Compound	Case	Method	Remark	Result
methylated amorphous SiO2 (a model of SiOCH), with 2.8 Si-CH3 and 1.4 OH per nm², carrying the product of O-H* + Ru(EtCp)(NC4H4) → O-Ru(EtCp)* + pyrrole	reaction Ru(EtCp)* + H2 → RuH* + EtCpH, 1.45 nm² supercell	ωB97M-V//r2SCAN+rVV10	not checked against measurements; from a constrained structure, not a true saddle; one patch of a glass that a learned potential made; the reference surface relaxed to a lower form; the slab may have a lower form	transition-state level, with the zero of energy at the separated reactants 0.73 eV
clean Ru(0001) surface	(cyclopentadienyl)tris(dimethylamido)hafnium adsorbed on a full inhibitor layer of (dimethylamino)trimethylsilane (bound by SiMe3(NMe2) → SiC5H14N* + ½ H2; 1.9 per nm²), 1.57 nm² supercell	transition-state theory on rev-vdW-DF2//r2SCAN+rVV10	not checked against measurements; with estimated vibrations	150 °C rate constant for desorption as the intact molecule, as log10(k/s⁻¹) 12.7
(110) face of tungsten with a half monolayer of atomic oxygen adsorbed in threefold hollow positions (2×1 periodicity)	reaction [C6H6N]* + HfCl4 → Cl* + [C6H6N]HfCl3* at a full inhibitor layer of aniline (bound by aniline → C6H6N* + ½ H2; 3.5 per nm²), less one molecule per cell,, 1.70 nm² supercell	r2SCAN+rVV10	not checked against measurements; other bonds change too	reaction energy to the adsorbed products, relative to the separated reactants -1.89 eV; reaction energy between isolated reactants and isolated products 0.69 eV
OH-terminated amorphous HfO2 (6.7 OH nm⁻²)	tetrakis(dimethylamido)hafnium adsorbed on a full inhibitor layer of dichlorodimethylsilane (bound by SiMe2Cl2 + H* → SiC2H6Cl* + HCl; 3.3 per nm²), less one molecule per cell,, 1.19 nm² supercell	rev-vdW-DF2//r2SCAN+rVV10	not checked against measurements; one patch of a glass that a learned potential made	ΔE_ads for the molecularly adsorbed state (negative = stable) -0.61 eV
clean Cu(111) surface	reaction SiH2(NEt2)2 → SiH(NEt2)2* + H* (SiH2(NEt2)2 = bis(diethylamino)silane) at a full inhibitor layer of butanethiol (bound by BuSH → C4H9S* + ½ H2; 6.1 per nm²), at a gas pressure of 10 Pa, in a 1.48 nm² simulation cell	transition-state theory on optB88-vdW//r2SCAN+rVV10	not checked against measurements; a surface atom is drawn up, over an unknown barrier; from a constrained structure, not a true saddle; its electronic state is in doubt; with estimated vibrations	log k (base 10, k in s⁻¹) for the surface reaction from the adsorbed state at 250 °C -20.2
clean (100)-oriented TiN surface	reaction Ru(tmm)(CO)3 → Ru(tmm)(CO)2* + CO* (Ru(tmm)(CO)3 = tricarbonyl(trimethylenemethane)ruthenium) at a full inhibitor layer of 1,3-diisopropylimidazol-2-ylidene (bound by IiPr → C9H15N2* + ½ H2; 1.7 per nm²), 1.78 nm² supercell	rev-vdW-DF2//r2SCAN+rVV10	not checked against measurements; from a constrained structure, not a true saddle	transition-state level, with the zero of energy at the separated reactants 0.49 eV; change in transition-state energy due to the inhibitor (inhibited − uninhibited, most favorable site on each) 0.79 eV